Compound; Symmetry; System; Theory; Remark; Result
Ca3LaAu4; Im-3m; neutral Ca_i center, 32-atom simulation cell; DFT (PBEsol); -; density of states within about 0.4 eV of the Fermi energy 0.647 states/eV per atom
Co2PtSi2; -; (100) film, around 13 Å in thickness, indices relative to the ordered structure's axes; rev-vdW-DF2; -; density of states within about 0.2 eV of the Fermi energy 0.744 states/eV per atom
MgFeAlO4; Imma; neutral Fe-on-Mg antisite, 28-atom cell, from the pure elements; WC; doubtful: it includes the strain energy of another functional's geometry; formation enthalpy 3.55 eV
RuCo2Al3; P4/mmm; -; DFT (PBEsol); -; density of states within about 0.4 eV of the Fermi energy 0.522 states/eV per atom
Sc3Pt2; -; (10-10) film, about 12 Å thick, with Ag for the outermost Pt; DFT (PBEsol); -; "average nearest-neighbour interatomic distance 2.708 angstrom; distance between the outermost atomic planes 10.51 angstrom; substituent–host nearest-neighbor distance in the film 2.763 angstrom"
Mg3Y2Au4; P-3m1; (10-10) surface, 16.4 Å film; DFT (r2SCAN); doubtful: the cells may differ in a second way, such as a distortion that only some of them made, so their differences needn't come from the stated change; density of states within about 0.2 eV of the Fermi energy 0.504 states/eV per atom
ScInMnMoO6; R3; -; DFT (PBEsol); -; atomic volume 11.6 Å³ per atom
SrWO4; -; (010) film, about 12 Å thick (on the ordered crystal's own axes), with S for the outermost O; DFT-LDA; -; electron affinity (EA) 4.66 eV
In5Bi2Te; Fmm2; -; r2SCAN+D3(BJ); -; density of states within about 0.4 eV of the Fermi energy 0.411 states/eV per atom
ordered InAs0.75Sb0.25; P1; neutral As_Sb center, 32-atom simulation cell; hybrid DFT (HSE06); -; theoretical energy gap between occupied and unoccupied states 0.199 eV
La6RuNi4Al3Sn; P-6m2; -; hybrid DFT (HSE06); -; density of states within about 0.4 eV of the Fermi energy 0.562 states/eV per atom
Mn3Ir3Co3Pb2Si; Imm2; -; DFT (PBEsol); -; "density of states within about 0.4 eV of the Fermi energy 0.525 states/eV per atom; spin polarization near EF 17.09 %; Voigt–Reuss–Hill shear modulus 50.75 GPa; Young's modulus (Voigt–Reuss–Hill average) 140.1 GPa; maximum phonon frequency at Γ (simulation cell) 344.6 1/cm; largest local magnetic moment (spin contribution) 3.484 μ_B"
Ti2NbC2N; I4mm; neutral Ti vacancy (next to 5 C and 1 N), 30-atom cell; BEEF-vdW; -; density of states within about 0.4 eV of the Fermi energy 0.303 states/eV per atom
SrYCuSe3; Cmcm; -; PET-OMAD-S (machine-learned potential); -; incompressibility 49 GPa
PtAg2Cu3; Pmmm; -; hybrid DFT (HSE06); -; density of states within about 0.2 eV of the Fermi energy 0.249 states/eV per atom
ScVB4; -; (11-20) film, t ≈ 8 Å, outermost Sc atoms replaced with Y; MS1; -; E_vac − EF 3.65 eV
KRbGeI4; Cmcm; -; hybrid DFT (HSE06); -; enthalpy of formation -1.11 eV atom⁻¹
Hf3Mn2Fe; P4/mmm; -; DFT (PBEsol); -; "elastic stiffness coefficient c13 101.1 GPa; elastic stiffness coefficient c33 315.8 GPa; elastic stiffness coefficient c44 61.57 GPa; largest local magnetic moment (spin contribution) 0.775 μ_B; Poisson's ratio (Voigt–Reuss–Hill average) 0.308; longitudinal sound velocity vl (polycrystalline) 4.637 km s⁻¹"
BaTiV2O8; C2/m; -; DFT (r2SCAN); -; "length of lattice vector a 8.750 angstrom; cell parameter along the b axis 5.576 angstrom; length of lattice vector c 7.577 angstrom"
Cs3RbAg2Bi2; Pm; -; DFT (r2SCAN); -; "length of lattice vector a 6.994 angstrom; cell parameter along the b axis 6.919 angstrom; length of lattice vector c 7.512 angstrom"
Ba4Ga3Ge; Pmm2; neutral Ge_Ga center (site 2 of 3), 32-atom cell, μi = μi(pure element); DFT (r2SCAN); -; formation enthalpy -0.48 eV
ZnHg2S3; P1; -; rVV10; -; average electron effective mass 0.43 m_0
VPt5Ni6; Immm; neutral v_Pt center (site 3 of 3), 36-atom cell, μi = μi(pure element); DFT (PBEsol); -; formation enthalpy 2.22 eV
MnAl3; I4/mmm; Pb_Al center (site 1 of 2), 1 in every 27 substituted; DFT (r2SCAN); -; substitution energy E_sub 2.60 eV